DFT results

crystal & system & method & remark & mean Zr polar displacement along the a axis [angstrom] & average Zr polar off-centering along b [angstrom] & mean polar off-centring of zirconium along the c axis [angstrom] & P_ion (formal charges) [μC/cm2] \\
\hline
perovskite BaZrO₃ with 1 Zr replaced by Ta and 1 O by N in a supercell of 8 formula units & lowest-energy configuration found, zero stress, space group P4, pseudocubic axes with a ≤ b ≤ c & LDA & not checked against measurements; includes local shifts around the defects & 0.000 & 0.000 & 0.012 & 3.6 \\